DFT results

| crystal | case | functional | remark | result |
|---|---|---|---|---|
| amorphous SiO2 containing 1.4 free OH per nm² | ligand transfer O* + BBr3 → O-BBr2* + Br*, which hands Br to a top Si atom (originally bonded to 4 O), 1.45 nm² supercell | rev-vdW-DF2//r2SCAN+rVV10 | not checked against measurements; one patch of a glass that a learned potential made; the site is in a strained three-membered ring; the surface is metastable, as it has a lower form | activation barrier relative to the adsorbed state 0.27 eV; saddle-point energy relative to the separated reactants -0.13 eV; barrier height for the reverse reaction 1.52 eV; largest cumulative energy rise between any state and a later one on the reaction pathway 0.27 eV |
| otherwise clean (110)-oriented GaSb surface | reaction AsH3(g) + Cl* → AsH2* + HCl(g) (exchange with a surface group; the molecule's H atom bonds to the surface group's Cl atom, and the rest of the molecule stays on the surface) at a surface Ga atom, neighbouring Sb atom carrying H, lateral cell area 1.58 nm² | HSE06-D3(BJ)//r2SCAN+rVV10 | not checked against measurements | activation barrier relative to the adsorbed state 0.84 eV; ΔETS with reactants at infinite separation as reference -0.17 eV; energy barrier of the reverse surface reaction, from adsorbed products 0.02 eV; effective energy barrier including the desorption step (largest climb from any state to any later state) 1.41 eV |
| β-Si3N4(0001) with 6.0 NH2 and 6.0 NH per nm² | reaction N-H* + Fe(iPr-amd)2 → N-Fe(iPr-amd)* + HiPr-amd (first ligand exchange; iPr-amd = N,N'-diisopropylacetamidinato), 1.50 nm² cell | r2SCAN+rVV10 | this method missed its lab check on barriers | activation barrier relative to the adsorbed state 0.59 eV; ΔETS with reactants at infinite separation as reference -0.36 eV; reverse reaction barrier measured from an intermediate 0.20 eV; effective energy barrier including the desorption step (largest climb from any state to any later state) 1.24 eV |
| Ge(100)-(2×1) with one OH and one H per dimer, all OH on the same side of the dimer row | reaction O-H* + SiH(NMe2)3 → O-SiH(NMe2)2* + HNMe2 (first ligand exchange), 1.28 nm² supercell | r2SCAN+rVV10 | this method missed its lab check on barriers | activation barrier relative to the adsorbed state 0.61 eV; ΔETS with reactants at infinite separation as reference -0.23 eV; energy barrier of the reverse surface reaction, from adsorbed products 0.93 eV; effective energy barrier including the desorption step (largest climb from any state to any later state) 0.61 eV |
| (100) HfF4 | ligand transfer F* + Al(CH3)3 → CH3* + AlF(CH3)2, which hands CH3 to a top Hf atom (originally bonded to 6 F; already with 2 CH3 in place of as many F), 1.52 nm² supercell | HSE06-D3(BJ)//r2SCAN+rVV10 | r2SCAN+rVV10 missed its lab check on barriers; a higher saddle may lie on the way; a lower path may exist; the barrier may be largely the molecule's release from another site; the saddle covers only part of the step; the saddle may be that of another motion | activation barrier relative to the adsorbed state 1.81 eV; saddle-point energy relative to the separated reactants 0.51 eV |
| Al(111) surface, no adsorbates or surface termination groups | reaction Et* → CH2=CH2* + H* (ligand's decomposition on a metal; following C2H6 → Et* + H), 1.10 nm² supercell | rev-vdW-DF2//r2SCAN+rVV10 | - | barrier height 1.45 eV; reverse activation barrier Ea(rev) 0.27 eV |
| Cl-terminated Ge(001)-(2×1) except at the reaction site | reaction Br* + H* → HBr(g) (recombinative desorption) at the two atoms of one dimer (Ge-Br and Sn-H), 2.56 nm² supercell | r2SCAN+rVV10 | this method missed its lab check on barriers | barrier height 1.30 eV; energy barrier of the reverse surface reaction, from adsorbed products 0.20 eV; effective energy barrier including the desorption step (largest climb from any state to any later state) 1.71 eV |
| bare In0.5Ga0.5As(110) | etch step CHF3(g) → CHF2 (on 1 As) + F (on 1 Ga) (CHF3 breaking its C-F bond), 1.46 nm² cell | HSE06-D3(BJ)//r2SCAN+rVV10 | not checked against measurements; the alloy is an ordered stand-in | activation barrier relative to the adsorbed reactants 1.42 eV; saddle-point energy relative to the separated-reactant asymptote 1.14 eV; backward barrier 1.73 eV; overall forward barrier (maximum energy rise between any two states in reaction order) 1.42 eV |